At the DFT (r2SCAN) level, the 119Sn Mössbauer spectrum of BaPd4In2Sn (R-3m) shows a Sn Mössbauer shift δ (w.r.t. CaSnO₃ or SnO₂) of 1.60 mm/s, a ΔEQ(Sn) of -0.17 mm/s, an electric field gradient (EFG) Vzz at tin nuclei of 2.08 ×10²¹ V/m² and an asymmetry parameter η of the Sn EFG tensor of 0.00.

According to DFT (r2SCAN), the 119Sn nuclear gamma resonance (NGR) spectrum of Ti₂Sn (P6₃/mmc) has a Sn Mössbauer shift δ (w.r.t. CaSnO₃ or SnO₂) of 1.60 mm/s, a ΔEQ(Sn) of -0.29 mm/s, an electric field gradient (EFG) Vzz at tin nuclei of 3.52 ×10²¹ V/m² and an asymmetry parameter η of the Sn EFG tensor of 0.00.